Simulation summary

At the ωB97M-V/SMD//B3LYP-D4 level, the first transition state in the aqueous cleavage of the B-N bond of B(OH)2-NHB(NH2)2 (a cluster model of boron nitride) by HF2⁻ (3 further explicit waters, etchant at 1 mol/L, associative path; at this point: B-F forms) shows a B-N Wiberg bond order (bond to the leaving group) of 0.85, an intrinsic atomic orbital charge on the central B of 0.88 e, an intrinsic atomic orbital charge on the leaving N of -0.86 e and a B-F Wiberg bond order (forming bond) of 0.26. According to ωB97M-V/SMD//B3LYP-D4, the third transition state in the aqueous cleavage of the B-N bond of B(OH)2-NHSiH3 (a cluster model of SiBN) by acid hydrolysis with H3O⁺ (3 further explicit waters, etchant at 1 mol/L, associative path; at this point: B-N breaks) has a B-N Wiberg bond order (bond to the leaving group) of 0.21, an intrinsic atomic orbital charge on the central B of 0.94 e and an intrinsic atomic orbital charge on the leaving N of -0.95 e. At the ωB97M-V/SMD//B3LYP-D4 level, the second transition state in the aqueous cleavage of the B-N bond of B(OH)2-NHBH2 (a cluster model of boron nitride) by F⁻ (3 further explicit waters, etchant at 1 mol/L, associative path; at this point: B-N breaks and H transfer) shows a B-N Wiberg bond order (bond to the leaving group) of 0.34, an intrinsic atomic orbital charge on the central B of 0.97 e and an intrinsic atomic orbital charge on the leaving N of -0.79 e. At the ωB97M-V/SMD//B3LYP-D4 level, the first intermediate in the aqueous cleavage of the B-N bond of B(OH)2-NHB(NH2)2 (a cluster model of boron nitride) by HF with H3O⁺ (3 further explicit waters, etchant at 1 mol/L, its parts already together, associative path; at this point: adduct) shows a B-N Wiberg bond order (bond to the leaving group) of 0.81, an intrinsic atomic orbital charge on the central B of 0.92 e, an intrinsic atomic orbital charge on the leaving N of -0.86 e and a B-F Wiberg bond order (new bond) of 0.70. At the ωB97M-V/SMD//B3LYP-D4 level, the third intermediate in the aqueous cleavage of the B-N bond of B(OH)2-NHSiH3 (a cluster model of SiBN) by F⁻ (3 further explicit waters, etchant at 1 mol/L, associative path; at this point: adduct) shows a B-N Wiberg bond order (bond to the leaving group) of 0.52, an intrinsic atomic orbital charge on the central B of 0.88 e, an intrinsic atomic orbital charge on the leaving N of -0.86 e and a B-F Wiberg bond order (new bond) of 0.67. At the ωB97M-V/SMD//B3LYP-D4 level, intermediate 2 of the aqueous B(OH)2-NHSiH3 + HF reaction (B-N bond breaking, cluster model of SiBN) (3 further explicit waters, etchant at 1 mol/L, associative path; at this point: adduct) shows a B-N Wiberg bond order (bond to the leaving group) of 0.61, an intrinsic atomic orbital charge on the central B of 0.94 e, an intrinsic atomic orbital charge on the leaving N of -0.86 e and a B-F Wiberg bond order (new bond) of 0.71. According to ωB97M-V/SMD//B3LYP-D4, the second intermediate in the aqueous cleavage of the B-N bond of B(OH)2-NHBH2 (a cluster model of boron nitride) by HF2⁻ (3 further explicit waters, etchant at 1 mol/L, associative path; at this point: adduct) has a B-N Wiberg bond order (bond to the leaving group) of 0.47, an intrinsic atomic orbital charge on the central B of 0.95 e, an intrinsic atomic orbital charge on the leaving N of -0.78 e and a B-F Wiberg bond order (new bond) of 0.70. According to ωB97M-V/SMD//B3LYP-D4, the fourth transition state in the aqueous cleavage of the B-N bond of B(NH2)(OH)-NHB(NH2)2 (a cluster model of boron nitride) by HF2⁻ (3 further explicit waters, etchant at 1 mol/L, associative path; at this point: B-N breaks) has a B-N Wiberg bond order (bond to the leaving group) of 0.19, an intrinsic atomic orbital charge on the central B of 0.94 e and an intrinsic atomic orbital charge on the leaving N of -0.81 e. At the ωB97M-V/SMD//B3LYP-D4 level, the first intermediate in the aqueous cleavage of the B-N bond of B(OH)2-NHB(NH2)2 (a cluster model of boron nitride) by acid hydrolysis with H3O⁺ (3 further explicit waters, etchant at 1 mol/L, associative path; at this point: adduct) shows a B-N Wiberg bond order (bond to the leaving group) of 0.60, an intrinsic atomic orbital charge on the central B of 0.90 e and an intrinsic atomic orbital charge on the leaving N of -0.72 e. At the ωB97M-V/SMD//B3LYP-D4 level, the second transition state in the aqueous cleavage of the B-N bond of B(OH)2-NHB(NH2)2 (a cluster model of boron nitride) by water (helped by H3PO4) (3 further explicit waters, etchant at 1 mol/L, associative path; at this point: H transfer) shows a B-N Wiberg bond order (bond to the leaving group) of 0.58, an intrinsic atomic orbital charge on the central B of 0.88 e and an intrinsic atomic orbital charge on the leaving N of -0.72 e. At the ωB97M-V/SMD//B3LYP-D4 level, the second intermediate in the aqueous cleavage of the B-N bond of B(OH)2-NHSiH3 (a cluster model of SiBN) by F⁻ (3 further explicit waters, etchant at 1 mol/L, associative path; at this point: adduct) shows a B-N Wiberg bond order (bond to the leaving group) of 0.58, an intrinsic atomic orbital charge on the central B of 0.92 e, an intrinsic atomic orbital charge on the leaving N of -0.90 e and a B-F Wiberg bond order (new bond) of 0.69. According to ωB97M-V/SMD//B3LYP-D4, the first transition state in the aqueous cleavage of the B-N bond of B(OH)2-NHSiH3 (a cluster model of SiBN) by H3PO4 (3 further explicit waters, etchant at 1 mol/L, associative path; at this point: B-O forms) has a B-N Wiberg bond order (bond to the leaving group) of 0.71, an intrinsic atomic orbital charge on the central B of 0.90 e, an intrinsic atomic orbital charge on the leaving N of -0.84 e and a B-O Wiberg bond order (forming bond) of 0.20.